DFT results

r²SCAN gives Lu3Pt5 in P-62m a bulk modulus of 149 GPa.